First-principles data

Ti2FeSi2 in #127, +1.5% equibiaxial strain in (100) by PBEsol -> unit cell dimension c 3.838 Å, ρ 4.995 g cm⁻³, mean NN distance 2.392 Å, shortest bond length from Ti to its first coordination sphere 2.520 Å, distance from Ti to its farthest first-shell neighbor 3.172 Å, strain along the (100) plane normal -1.409 %
SnZnAu2S4 in #121 by r²SCAN (remark: doubtful: two programs disagree under PBEsol) -> unit cell dimension c 11.78 Å
akimotoite (MgSiO3) in R-3, -3% uniaxial strain along [1-100] by HSE06 -> unit cell dimension c 13.62 Å, ρ 3.879 g cm⁻³, mean NN distance 1.795 Å, shortest bond length from Mg to its first coordination sphere 1.969 Å, distance from Mg to its farthest first-shell neighbor 2.191 Å, avg. transverse strain εT 0.754 %; vs observed: unstrained MgSiO3 (akimotoite, R-3): density = 3.8 g/cm³; unstrained MgSiO3 (ilmenite type, R-3): a = 4.728, c = 13.559 Å
Be2SSe in I-42d, -2% biaxial strain in the (100) plane by HSE06 -> unit cell dimension c 9.787 Å, ρ 3.526 g cm⁻³, mean NN distance 2.120 Å, shortest bond length from S to its first coordination sphere 2.092 Å, distance from S to its farthest first-shell neighbor 2.096 Å, strain along the (100) plane normal 1.512 %